{"formula": "wurtzite Al0.67Sc0.33N(0001) film sandwiched between two Pt(111) electrodes under short-circuit boundary conditions", "case": "8 cation planes thick, ordered alloy with zigzag chains of the rarer cation, fcc Pt strained to fit the film, abrupt single-domain model, with 1/3 N removed for each outermost cation at its top interface, polarized away from the top interface", "xc": "PBEsol on r²SCAN+rVV10 geometries", "remark": "not checked against measurements; includes any change in the interface's reconstruction", "energy change from the stoichiometric interface (relative to N2 at 0 K, uncorrected) [eV per N removed]": 1.09}